DFT results

C6H6IKO4S [P2_1/c] | r2SCAN+rVV10 | electron affinity of the monolayer 1.47 eV | monolayer thickness excluding van der Waals radii 14.32 Å | interlayer distance in the bulk crystal 13.66 Å | shortest interlayer contact distance d_min 2.57 Å
Ag2OsBr6 [R-3] | r2SCAN+rVV10 | electron affinity of the monolayer 5.74 eV | monolayer thickness excluding van der Waals radii 2.96 Å | interlayer distance in the bulk crystal 5.79 Å | shortest interlayer contact distance d_min 3.69 Å
MgPuBr4 [P2/m] | r2SCAN+rVV10 | electron affinity of the monolayer 3.54 eV | net magnetic moment of the monolayer 6 μB per formula unit | monolayer thickness excluding van der Waals radii 3.34 Å | interlayer distance in the bulk crystal 6.29 Å | shortest interlayer contact distance d_min 3.75 Å
sodium octahydridotriborate [Pmmn] | r2SCAN+rVV10 | electron affinity of the monolayer 1.10 eV | monolayer thickness excluding van der Waals radii 2.81 Å | interlayer distance in the bulk crystal 3.76 Å | shortest interlayer contact distance d_min 2.35 Å
PaO2Br [Cmcm] | r2SCAN+rVV10 | electron affinity of the monolayer 5.09 eV | monolayer thickness excluding van der Waals radii 7.55 Å | layer strain upon isolation from the bulk 0.0 % | interlayer distance in the bulk crystal 10.12 Å | shortest interlayer contact distance d_min 3.88 Å
YBiBr6 [C2] | r2SCAN+rVV10 | electron affinity of the monolayer 3.38 eV | monolayer thickness excluding van der Waals radii 3.23 Å | interlayer distance in the bulk crystal 6.36 Å | shortest interlayer contact distance d_min 3.89 Å
BiPaSe4 [P2/m] | r2SCAN+rVV10 | electron affinity of the monolayer 4.91 eV | monolayer thickness excluding van der Waals radii 3.14 Å | layer strain upon isolation from the bulk 0.0 % | interlayer distance in the bulk crystal 6.15 Å | shortest interlayer contact distance d_min 3.74 Å
bismuth oxide iodate [Pca2_1] | r2SCAN+rVV10 | electron affinity of the monolayer 3.15 eV | monolayer thickness excluding van der Waals radii 9.21 Å | interlayer distance in the bulk crystal 11.02 Å | shortest interlayer contact distance d_min 2.75 Å
CoSnBr6 [C2/c] | r2SCAN+U+rVV10 | electron affinity of the monolayer 5.07 eV | net magnetic moment of the monolayer 3 μB per formula unit | monolayer thickness excluding van der Waals radii 3.04 Å | layer strain upon isolation from the bulk 0.2 % | interlayer distance in the bulk crystal 6.21 Å | shortest interlayer contact distance d_min 3.83 Å
K3Sn5Cl3F10 [Cmcm] | r2SCAN+rVV10 | electron affinity of the monolayer 2.02 eV | monolayer thickness excluding van der Waals radii 7.41 Å | interlayer distance in the bulk crystal 9.44 Å | shortest interlayer contact distance d_min 3.60 Å
PdTe2 [P-3m1] | r2SCAN+rVV10 | electron affinity of the monolayer 4.49 eV | monolayer thickness excluding van der Waals radii 2.80 Å | layer strain upon isolation from the bulk -2.3 % | interlayer distance in the bulk crystal 5.16 Å | shortest interlayer contact distance d_min 3.36 Å
CaPb3Br8 [R-3m] | r2SCAN+rVV10 | electron affinity of the monolayer 3.76 eV | monolayer thickness excluding van der Waals radii 3.40 Å | layer strain upon isolation from the bulk -0.8 % | interlayer distance in the bulk crystal 6.21 Å | shortest interlayer contact distance d_min 3.83 Å